At the r²SCAN+rVV10 level, a surface O atom (bonded to 4 La; 1.1 Å below the adsorbate-free surface's top heavy atom) beside reacted acetic acid (split into C2H3O2 (on La) and H (on O)) on pristine hexagonal La2O3(0001) (coverage 0.83 per nm²) (remark: other products may be lower) shows a shortest bond length O-La of 2.33 Å and a longest bond length O-La of 2.45 Å.